{"compound": "AlN", "system": "-2.4% biaxial strain in the (0001) plane, other dimensions held", "method": "MEAM (force field)", "lowest optical phonon at the zone centre (negative if imaginary) [cm⁻¹]": 177.4}
{"compound": "Sr2BiNbO6", "space_group": "P4/mmm", "method": "DFT (PBEsol)", "remark": "doubtful: it includes the strain energy of another functional's geometry", "formation energy [eV/atom]": -2.40}